According to DFT-PBEsol, Pt incorporated on the Rh sublattice in a sheet of RhAlCl6 (site fraction 1/4) has an IP of 5.8 eV. According to DFT-HSE06, Sr5CaAs4P2 (space group #38) has a ρ of 3.974 g/cm^3, an average nearest-neighbor distance of 2.767 Å, an a of 6.114 Å, a b lattice parameter of 14.14 Å, a c lattice constant of 8.118 Å and a Ca–neighbour distance averaged over the 6 closest atoms of 3.066 Å. According to DFT-r2SCAN, a neutral Na vacancy in NaAgO (space group Cmme) (24-atom cell, from the pure elements) has a formation energy E_f of 2.8 eV. According to r2SCAN+SOC, neutral Sn on the Zn site in RuZnSn4 (space group #140) (calculated in a cell of 24 atoms) has a mean density of states in a window of roughly ±0.4 eV centred on EF of 0.375 states/eV per atom.